Computed values

- clean Si0.5Ge0.5(100)-p(2×2) with asymmetric dimers after uptake of 1.6 H/nm², reaction H(g) → H(surface), 1.23 nm² cell: RPBE//r2SCAN+rVV10 (remark: r2SCAN+rVV10 missed its lab check on metals; one random arrangement of the alloy) average ΔE of reaction over the coverage range from zero to the present coverage -2.83 eV
- Ge(110), H-capped at every top Ge atom, with Cl in place of 6.6 H per nm², reaction H(surface) + 1/2 Cl2(g) → Cl(surface) + 1/2 H2(g), 1.36 nm² cell: rev-vdW-DF2//r2SCAN+rVV10 (remark: r2SCAN+rVV10 missed its lab check on metals) average ΔE of reaction over the coverage range from zero to the present coverage -1.45 eV
- reconstructed hydroxylated tetragonal SrTiO3(001), SrO-terminated, with OH bridging two Sr and lattice OH, after replacing 3.3 OH per nm² by Br, reaction OH(surface) + HBr(g) → Br(surface) + H2O(g), 1.21 nm² cell: HSE06//r2SCAN+rVV10 (remark: not checked against measurements) average ΔE of reaction over the coverage range from zero to the present coverage -1.07 eV, interval-averaged reaction energy (coverage from 1.7/nm² to the current coverage) -0.92 eV
- initially bare cubic TaN(100), after adsorbing 5.2 F per nm², reaction F(g) → F(surface), 0.77 nm² cell: r2SCAN+rVV10 (remark: not checked against measurements; r2SCAN+rVV10's magnetism here may be an artefact; the starting surface has a lower form) average ΔE of reaction over the coverage range from zero to the present coverage -5.74 eV